Computed values

- reaction Ir(C2H4)2(acac)* → Ir(CH3C(O)CC(CH3)O)(C2H4)2* + H* on Ir(111) precovered with 5.0 C2H5 per nm², 1.61 nm² cell, acac: acetylacetonate: rev-vdW-DF2 (remark: this method missed its lab check on clean surfaces' barriers; the barrier may be far too high, as the top wasn't joined to the reactant; any barrier to entering the layer is left out; no saddle, as the path falls straight to the products) energy of the highest point on the proposed path relative to the gas-phase reactant 1.69 eV